Simulation summary

SnSiSe3 [No. 14], tin-on-selenium antisite defect (Sn_Se), 4e (0.51, 0.72, 0.81) / r2SCAN+rVV10 with HSE06 band edges / transition level above valence band (+1/0) 0.33 eV / transition level below conduction band (+1/0) 1.88 eV / transition level above valence band (0/-1) 1.10 eV / transition level below conduction band (0/-1) 1.11 eV / transition level above valence band (-1/-2) 1.14 eV / transition level below conduction band (-1/-2) 1.07 eV